Q: What does PBEsol give for ordered Mg0.5Cd0.5O (I-42d)?
A: The me* is 0.23 m₀.

Q: What does HSE06 give for Hf2ZrN (Immm) (remark: without LO-TO splitting)?
A: The highest-frequency Γ mode without LO–TO splitting is 570 cm⁻¹.